1. InAlAs2 (P-6m2): TPSS mean Fermi speed 3.953 10⁵ m/s
2. SnPbP2 (P-6m2): LDA mean Fermi speed 6.981 10⁵ m/s
3. HgSb3 (Pm-3m), same cell size and shape as HgBi3: LDA (remark: doubtful) mean Fermi speed 5.101 10⁵ m/s
4. GaInNSb (P3m1): r2SCAN (remark: doubtful) mean Fermi speed 4.505 10⁵ m/s
5. AlAgCo2 (P-6m2): PBE mean Fermi speed 2.162 10⁵ m/s, spin polarization near EF -52.85 %, maximum spin magnetic moment on a single atom 1.112 μB, intraband plasma frequency ωp (isotropic average) 4.750 eV, ab-plane unscreened plasma frequency 4.746 eV, intraband plasma energy for polarisation parallel to the c axis 4.758 eV
6. L11 PtCu, same cell size and shape as NiPt: LDA mean Fermi speed 7.750 10⁵ m/s
7. ZrBr (R-3m): PBE+D3(BJ) mean Fermi speed 1.946 10⁵ m/s
8. TlAuSeTe (P3m1), at p = 2 GPa: r2SCAN mean Fermi speed 2.680 10⁵ m/s
9. hexagonal close-packed Pt: MS2 mean Fermi speed 4.187 10⁵ m/s
10. TaN (P63/mmc): PBEsol (remark: doubtful) mean Fermi speed 4.389 10⁵ m/s
11. VZr2 (P-6m2): PW91 (remark: doubtful) mean Fermi speed 2.438 10⁵ m/s
12. Al2Ca (P6/mmm), starting from the P-3m1 structure: r2SCAN (remark: doubtful) mean Fermi speed 8.157 10⁵ m/s
13. ZrN (P63/mmc), uniaxial strain ∥ [11-20]: +1.5%, transverse dimensions constant: LDA (remark: doubtful) mean Fermi speed 4.701 10⁵ m/s
14. NiAs-type MnTe, uniaxial strain ∥ [1-100]: +1%, transverse dimensions constant: PBE mean Fermi speed 2.778 10⁵ m/s, maximum spin magnetic moment on a single atom 3.877 μB, E_strained − E_unstrained 0.155 meV atom⁻¹, tension-positive uniaxial stress 0.733 GPa [measured: unstrained MnTe (NiAs type, P63/mmc): ordered moment = 5 μB (for Mn)]
15. AuPd (R-3m), uniaxial strain ∥ [1-100]: +2.4%: r2SCAN mean Fermi speed 5.180 10⁵ m/s
16. CdAu3 (Pm-3m): PBE (remark: doubtful) mean Fermi speed 11.29 10⁵ m/s
17. Cu3Au-type Pt3Ti: rSCAN mean Fermi speed 2.765 10⁵ m/s, shear modulus (VRH average) 115.8 GPa, VRH-averaged elastic modulus E 302.1 GPa, elastic constant C11 365.9 GPa, elastic constant C12 204.0 GPa, elastic constant C44 147.1 GPa
18. FeCo (R-3m), uniaxial strain ∥ [0001]: -0.75%: PBEsol mean Fermi speed 2.701 10⁵ m/s, maximum spin magnetic moment on a single atom 2.370 μB, E_strained − E_unstrained 0.583 meV atom⁻¹, tension-positive uniaxial stress -2.129 GPa [measured: unstrained FeCo (Pm-3m): ordered moment = 2.9 μB (for Fe)]
19. ordered Si0.5Ge0.5 (P63/mmc): PBE mean Fermi speed 11.50 10⁵ m/s, shear modulus (VRH average) 25.52 GPa, VRH-averaged elastic modulus E 68.39 GPa, total-energy difference E − E_Pmma 332.3 meV atom⁻¹
20. Heusler Co2FeGe: PBE mean Fermi speed 2.832 10⁵ m/s, maximum spin magnetic moment on a single atom 2.806 μB
21. BaP2 (P6/mmm): PBE (remark: doubtful) mean Fermi speed 4.763 10⁵ m/s
22. MgCe (Pm-3m), uniaxial strain ∥ [001]: +0.8%: PBE mean Fermi speed 0.958 10⁵ m/s, E_strained − E_unstrained 0.212 meV atom⁻¹, tension-positive uniaxial stress 0.182 GPa
23. ordered Ta0.5Nb0.5N (P4/mmm): WC mean Fermi speed 8.703 10⁵ m/s
24. L12 Ni3Pt: LDA (remark: doubtful) mean Fermi speed 2.202 10⁵ m/s